{"formula": "Ru(0001)-p(2×2)-O (θ = 1/4, hcp sites)", "case": "Si atom (in C6H14NSi; bonded to N, and to O and 2 Ru of the surface) of reacted SiH3(NiPr2) (split into C6H14NSi (on O and Ru) and 3 × H (on Ru)), coverage 0.99 per nm²", "xc": "RPBE ΔSCF on r²SCAN+rVV10 geometries", "remark": "not checked against measurements; other products may be lower", "Si 2p3/2 binding energy plus the adsorbate-free surface's work function, minus the 2p3/2 binding energy of Si bonded to 3 H and N in gaseous SiH3(NiPr2) [eV]": -1.33}